Simulation summary

amorphous multicomponent oxide with In, Ga and Zn cations in a mole ratio of 2:1:1, O atom (bonded to 1 In and 2 Ga; 3.80 Å from the defect) at an O vacancy with one H 3.7 Å away (charge -1; as H on metal; the missing O was bonded to 1 In, 1 Ga and 1 Zn; the metals nearest to the vacant site are In at 2.2 Å, In at 2.6 Å, Ga at 3.3 Å, Zn at 3.6 Å and Ga at 3.8 Å) | r2SCAN meta-GGA (remark: such values missed their lab check; a learned potential made the glass; it may ionize in a larger cell; metals trap two of the electrons, and in HSE06 such forms are almost never as stable as charge +1; includes a lasting rearrangement of the glass) | ¹⁷O quadrupole coupling C_Q (eQV_zz/h): 5.86 MHz | η_Q: 0.25
amorphous Ga-Zn oxide (Ga:Zn = 5:1), O atom (bonded to 3 Ga and 1 Zn; 3.13 Å from the defect) at interstitial H (charge -1; as a hydroxyl; nearest metals Ga at 2.4 Å, Ga at 2.5 Å, Ga at 2.6 Å, Ga at 2.6 Å and Ga at 2.9 Å) | HSE06 on r2SCAN geometries (remark: such values missed their lab check; a learned potential made the glass; metals trap two of the electrons; includes a lasting rearrangement of the glass) | ¹⁷O quadrupole coupling C_Q (eQV_zz/h): 2.29 MHz
amorphous multicomponent oxide with In, Ga and Zn cations in a mole ratio of 2:1:3, Zn atom (bonded to 4 O; 3.80 Å from the defect) at interstitial H (charge -1; as H on metal; nearest metals Zn at 1.6 Å, In at 1.9 Å, Zn at 2.4 Å, Zn at 2.5 Å and Ga at 2.9 Å) | LAK on r2SCAN geometries (remark: such values missed their lab check; a learned potential made the glass; usually not the lowest form at this charge) | ⁶⁷Zn NQCC (C_Q): -19.2 MHz
Si(OH)3-NHSiH3 + H2O reaction in aqueous solution (Si–N cleavage, silicon nitride cluster model), cluster-continuum, 1 added explicit waters, pure H2O, addition–elimination via an adduct | r2SCAN-D4/SMD//B3LYP-D4 (remark: this method missed its lab check) | G_rel of the reactant complex (RC) at 25 °C, with the infinitely separated reactants set to zero: 8.3 kJ/mol | free energy of TS1 with respect to the isolated reactants at 25 °C (Si–O formation with 2 H transfers): 80.8 kJ/mol | Gibbs free energy of the intermediate (adduct) relative to the separated reactants at 25 °C: 21.5 kJ/mol | product-complex free energy at 25 °C, referenced to the free reactants: -23.8 kJ/mol
2H-WSe2 [P6_3/mmc], pair made of hydrogen in an interstitial position and a niobium-for-tungsten substitution, 2H, lattice at experimental values, defect charge 0, symmetry C2v | r2SCAN meta-GGA | average distance between the defect H atom and 2 neighboring W atoms: 1.890 Å | total spin magnetic moment: 0 μ_B
substrate-free ZrO2 film 6 cation layers thick, cut parallel to the (101) plane of the tetragonal P42/nmc crystal, indexed on a 3.6 × 3.6 × 5.2 Å cell, with 2 H2O taken up on each face, doped with 2 Al for Zr and 1 O vacancy per 45 Å² cell, dopants in the outermost cation layer | r2SCAN+rVV10 (remark: this method missed its lab check; includes a lasting rearrangement of the host; the doped film is only metastable with the dopants in the middle) | ΔE_seg vs. mid-slab site (< 0 if segregation is favored): -0.996 eV per Al
HCOOH* on Ru(0001) at an acac precoverage of 2.5 nm⁻², 1.59 nm² cell, acac: acetylacetonate | RPBE//rev-vdW-DF2 (remark: the same calculation in rev-vdW-DF2 missed its lab check on clean surfaces) | adsorption energy (negative values indicate binding): 0.46 eV
diamond cubic Si [Fd-3m], Zn on Si's site next to interstitial Ni, charge 0, spin 1, about C3v symmetry, nucleus: Si with 4 Si at 2.34 to 2.36 Å, 4.92 Å from the atom with the most spin, mean of 3 alike | DD-PBE0 on HSE06 geometries (remark: the ground state is unsure) | integrated spin magnetization in the atom's Voronoi volume: 0.025 electrons
ordered Hf0.5Zr0.5O2 [Pc], nitrogen-for-oxygen substitution, at an O site coordinated by 2 Hf and 2 Zr (mean distance 2.19 Å), magnetic moment 1 μB in charge state 0 and 0 μB in charge state -1, metastable configuration in charge state 0 | HSE06 hybrid DFT (remark: one charge is never the lowest (negative U); the host also self-traps holes; from an extrapolated curve; such barriers missed their lab check, and real ones can be far lower) | classical hole-capture energy barrier from the crossing of the configuration-coordinate curves, initial charge -1: 0.04 eV
MgAl2O4 spinel [Fd-3m], manganese-for-aluminum substitution | HSE06 hybrid DFT (remark: this method missed its lab check on levels) | emission linewidth at 300 K for hole capture by the -1 charge state: 0.84 eV
nitrogen-doped polar orthorhombic HfO2 (space group Pca2_1), N on 3.12% of anion sites, compensating V_O on 1.56% of O sites, (111) film at 0% biaxial strain, Hf32O61N2 cell, lowest unconstrained path found for polarization reversal in 32 formula units | DFT-LDA (remark: not checked against measurements) | ferroelectric switching barrier: 53.3 meV per formula unit
bare bixbyite-type Y2O3(111), reaction YCl3(NH3)* + NH3(g) → YCl3(NH3)2* at a top Y atom (originally bonded to 5 O), cell area 1.94 nm² | HSE06-D3(BJ)//r2SCAN+rVV10 (remark: not checked against measurements; a state may be metastable) | reaction energy for uptake of the ligand: -0.41 eV